DFT results

B substituting for Si at the Σ3 (111)[1-10] symmetric tilt grain boundary in diamond-cubic Si, q = -1, areal solute density of 1 per 1.16 nm² by r2SCAN (remark: not checked against measurements; no finite-size charge correction) => E$_{seg}$ at the most favorable segregation site, relative to a substitutional site in bulk Si (negative if bound) 0.02 eV